Formula; Space group; System; Method; Remark; ΔE_sub [eV]
1T-SiTe2; -; Ir on the Si site, 1 in every 9 substituted; rev-vdW-DF2; doubtful: two programs disagree under rev-vdW-DF2; -1.36
La2PtPd5; Pbam; Zn on the Pt site, 1 in every 4 substituted; PBEsol; -; 0.27
half-Heusler TiPtGe; -; Pd on the Ge site, 1 in every 8 substituted; SevenNet-0+D3(BJ) (machine-learned potential); -; 1.10
La2ScZn3Ga4; C222; Au on the Zn site (4-fold site), 1 in every 9 substituted; PET-OMAD-S (machine-learned potential); -; -0.92
Ti3Si; Pm-3n; Nb substituting for Ti, 1 in 24; MS-PBEl; doubtful: it includes the strain energy of another functional's geometry; 0.01
AcAlS3; C2/m; Cl on the S site (next to 2 Al), 1 in every 18 substituted; HSE06; doubtful: it includes the strain energy of another functional's geometry; 1.46
Mn2Fe3Ni3; P4mm; Cu on the Ni site (next to 4 Fe, 4 Mn and 4 Ni), 1 in every 12 substituted; PET-OMat-S (machine-learned potential); -; 0.36
4Ha-NbSe2; -; Br on the Se site (site 1 of 4), 1 in every 24 substituted; TM; doubtful: it includes the strain energy of another functional's geometry; -0.58
TaP; I41md; Br substituting for P, 1 in 18; MACE-MPA-0+D3(BJ) (machine-learned potential); -; 3.05
H2CdO2; Cm; Zn substituting for Cd, 1 in 6; r²SCAN+D3(BJ)-ATM; doubtful: it includes the strain energy of another functional's geometry; -0.40
ZnIn3AsSe4; P1; Hf substituting for In (site 2 of 3), 1 in 12; r2SCAN; -; -0.10
Ti3Ni4; R-3; Na on the Ni site (14-fold site), 1 in every 16 substituted; LDA; doubtful: it includes the strain energy of another functional's geometry; 2.79
skippenite (Bi2Se2Te); R-3m; Cl substituting for Te, 1 in 7; LDA; doubtful; -0.97
PtPdNi6; P4/mmm; Co on the Pd site, 1 in every 4 substituted; r2SCAN; -; -0.08
Rb3KAg2Sb2; Pm; Na on the K site, 1 in every 4 substituted; HSE06; -; 0.30
T′-phase La2CuO4; -; Ta on the La site, 1 in every 10 substituted; PBEsol; -; -0.02
Y4Au3Al; Pmm2; Zn on the Au site (site 1 of 3), 1 in every 12 substituted; HSE06; doubtful: it includes the strain energy of another functional's geometry; 1.04
Zr3VTe8; R-3m; Bi substituting for Te (next to 1 V and 2 Zr), 1 in 16; LDA; doubtful: it includes the strain energy of another functional's geometry; 1.29
UReB3; P63/mmc; Zr substituting for U, 1 in 6; PBEsol; -; -0.23
VMo2CrN4; P3m1; Ta on the vanadium site, 1 in every 4 substituted; r2SCAN; doubtful: it includes the strain energy of another functional's geometry; -0.16
In2Ga6P7As; R3m; Cd substituting for Ga (site 6 of 6), 1 in 18; MACE-MPA-0 (machine-learned potential); -; 0.57
RbCuC2; P4_2/mmc; B on the C site, 1 in every 16 substituted; SevenNet-l3i5 (machine-learned potential); -; 1.65
Sc3PtAu2In3; P31m; Mg on the In site, 1 in every 9 substituted; r²SCAN+SOC; doubtful: it includes the strain energy of another functional's geometry; 0.35
YSi2; P6/mmm; Cu substituting for Si, 1 in 16; HSE06; -; -1.75